Computed values

With ωB97M-V//ωB97X-D3(BJ), we obtain for gaseous CF2ICF2I (name: tetrafluoro-1,2-diiodoethane) a I 5p share of the extra electron's orbital in the fragmented anion of 97 % and a root-mean-square radius of the extra electron's orbital in the fragmented anion of 2.3 Å.